Calculated properties

r²SCAN predicts that the (100) surface of ZrCoBC (P4/nmm) (5.0 Å film) has a surface energy γ of 3.1 J/m2.
DD-r²SCANH gives the point defect Rh<sub>Ni</sub> in NiBa<sub>3</sub>O<sub>4</sub> (#167) (substituted fraction x = 1/4) (remark: doubtful: the moment doesn't fit the electron count, so bands are partly filled on this k-mesh) a theoretical widest gap in the density of states around E<sub>F</sub> of 2.066 eV, a theoretical highest occupied to lowest unoccupied eigenvalue gap of 0.000 eV, a net spin magnetisation per cell of 6 μ_B and a maximum local spin moment of 1.578 μ_B.
r²SCAN+D3(BJ) gives an ultrathin sheet of LaH<sub>2</sub>I (#166) (1 layer thick) a CBM depth below vacuum of 3.7 eV.
DD-RSH-CAM gives the point defect Mo<sub>V</sub> in VCaNaO<sub>4</sub> (#63) (substituted fraction x = 1/4) (remark: doubtful) a theoretical widest gap in the density of states around E<sub>F</sub> of 4.347 eV.
HSE03 predicts that RuPbTeO<sub>6</sub> (#149) has a maximum local spin moment of 1.530 μ_B.
PBEsol+SOC gives a neutral Ga vacancy in InGaAl2N4 (I-42m) (32-atom cell) a net spin magnetisation per cell of 2.999 μ_B, a maximum local spin moment of 0.445 μ_B and a max. abs. orbital moment on a single atom of 0.000 μ_B.
r²SCAN predicts that the neutral point defect Cu<sub>i</sub> in Zn<sub>7</sub>CdSe<sub>2</sub>Te<sub>6</sub> (#25) (32-atom cell, μ<sub>i</sub> = μ<sub>i</sub>(pure element)) has an E<sub>form</sub> of 2.4 eV.
r²SCAN+rVV10 predicts that the (100) surface of BaLaNiRuO6 (I-4) (11.1 Å film) has a surface energy γ of 1.5 J/m2.
r²SCAN predicts that Sb substituting for Ge in GeSi4 (I41/a) (1 in 8) has an a-axis length of 8.700 Å, a lattice parameter c of 5.496 Å, an average bond length at the dopant site (4 nearest neighbors) of 2.580 Å and a per-atom volume change ΔV/V<sub>0</sub> of 0.940 %.
WC predicts that the (100) Cu<sub>2</sub>MoTi<sub>5</sub> surface (#139) (11.1-Å-thick slab) (remark: doubtful: it includes the strain energy of another functional's geometry) has a surface energy γ of 2.1 J/m2.
DFT-LDA predicts that dimanganese boride (Mn<sub>2</sub>B) (#140) has a DOS near E<sub>F</sub> (about ±0.2 eV) of 0.821 states/eV per atom.
HSE gives Hf2TiN2 (C2/m) a DOS near E<sub>F</sub> (about ±0.4 eV) of 0.287 states/eV per atom.
GGA-PBEsol gives Ag<sub>2</sub>RhF<sub>8</sub> (#12) a DOS near E<sub>F</sub> (about ±0.4 eV) of 0.642 states/eV per atom, a spin polarisation in the vicinity of the Fermi level of -32.58 % and a maximum local spin moment of 0.771 μ_B.
MACE-MPA-0 (machine-learned potential) predicts that the (010) Cu<sub>6</sub>Au<sub>5</sub>Ni surface (#65) (11.7-Å-thick slab) has a surface energy γ of 1.0 J/m2.
r²SCAN predicts that the point defect Zn<sub>Ti</sub> (6-fold site) in ε-titanium(II) oxide (substituted fraction x = 1/18) has a DOS near E<sub>F</sub> (about ±0.4 eV) of 0.185 states/eV per atom.
HISS predicts that the neutral point defect Va<sub>Hf</sub> in Al<sub>2</sub>Cu<sub>4</sub>HfCa (#187) (supercell of 32 atoms) has a DOS near E<sub>F</sub> (about ±0.4 eV) of 0.332 states/eV per atom.
HSEsol gives the (100) CdMgSSe surface (#31) (10.4-Å-thick slab) a CBM depth below vacuum of 3.6 eV.
EV93 gives the (110) Ni<sub>5</sub>Pt<sub>4</sub>Mn surface (#83) (8.4-Å-thick slab) (remark: doubtful) a spin polarisation in the vicinity of the Fermi level of -54.04 %.
BEEF-vdW gives chalcopyrite cadmium silicon diarsenide (#122) a theoretical widest gap in the density of states around E<sub>F</sub> of 0.668 eV and a theoretical highest occupied to lowest unoccupied eigenvalue gap of 0.668 eV. When CdSiAs2 (I-42d) is measured, the band gap is 1.55 eV (chalcopyrite, 298 K, direct).
SOGGA11 predicts that the point defect Y<sub>Np</sub> in In<sub>3</sub>Np (#221) (substituted fraction x = 1/8) (remark: doubtful) has a substitution energy E<sub>sub</sub> of -3.4 eV.
HSE gives the (010) VZrHfN<sub>3</sub> surface (#44) (6.7-Å-thick slab) a net magnetization of 0.4 μ_B/atom.
EAM (force field) predicts that Zr2Pt12CuAg (I4/mmm) has an arithmetic mean of the Voigt and Reuss shear moduli of 33.29 GPa, an isotropic Young's modulus in the Voigt–Reuss–Hill (VRH) scheme of 94.41 GPa, a highest Γ-point phonon frequency of the simulation cell of 203.0 cm-1, an energy relative to the composition-weighted average of ZrPt<sub>6</sub>Cu and ZrPt<sub>6</sub>Ag in their P4/mmm forms of 2.841 meV atom⁻¹, a ν<sub>H</sub> of 0.418 and a longitudinal wave velocity of the polycrystalline aggregate of 3.657 km/s.
r²SCAN gives In<sub>7</sub>Ni<sub>3</sub> (#229) an a-axis length of 9.187 Å. Experiment gives it a = 9.18 Å (γ brass with voids, composition uncertain, 70-72 at.% In).
r²SCAN gives the point defect Pb<sub>Bi</sub> in BiGa<sub>5</sub>Sr<sub>5</sub> (#187) (substituted fraction x = 1/4) an a-axis length of 5.789 Å, a lattice parameter c of 10.55 Å, an average bond length at the dopant site (5 nearest neighbors) of 3.379 Å and a per-atom volume change ΔV/V<sub>0</sub> of -0.332 %.